First-principles data

Task: estimate the HSE12 result for the (001) surface of ZnO2 (space group Pa-3) (4.9 Å film).
Answer: E_vac − E_CBM 2.1 eV

Task: estimate the r2SCAN result for Mg-site Sn in Ba2MgRuO6 (space group Fm-3m) (1/4 substitution) (remark: not the ground state).
Answer: unit-cell parameter a 8.088 Å, average nearest-neighbor distance at the 6-coordinate dopant site 2.048 Å and lattice volume change on a per-atom basis 1.222 %

Task: estimate the OFR2 result for Sr3Pt (space group P312).
Answer: density of states N(E) averaged over approximately EF ± 0.4 eV 0.645 states/eV per atom

Task: estimate the HSE06 result for the (11-20) surface of MgBeZn2Te4 (space group P3m1) (4.2 Å film).
Answer: nearest-neighbor distance averaged over all atoms 2.515 Å, z_max − z_min of the slab's atomic positions 2.952 Å and shortest interatomic contact 2.353 Å